Calculated properties

| Formula | Space group | Case | Method | E_form [eV] |
|---|---|---|---|---|
| CN3Nb2Ta6 | P2/m | neutral tantalum-on-niobium antisite defect (TaNb), 24-atom supercell, referenced to the pure elements | PET-OMAD-S (machine-learned potential) | -0.05 |